Calculated properties

AlCu in P4/mmm
functional: DFT-PBE
density of states N(E) averaged over approximately EF ± 0.2 eV: 0.329 states/eV per atom
average vF: 9.451 10⁵ m/s

tetragonal TaVC2 in P4/mmm
functional: revPBE+SOC
density of states N(E) averaged over approximately EF ± 0.2 eV: 0.501 states/eV per atom
average vF: 5.178 10⁵ m/s

CoB in Pnma, (100) surface, 7.6 Å film
functional: DFT (LDA)
density of states N(E) averaged over approximately EF ± 0.2 eV: 0.670 states/eV per atom

AgCu2Sn in Pmn21
functional: DFT-PBEsol
density of states N(E) averaged over approximately EF ± 0.2 eV: 0.287 states/eV per atom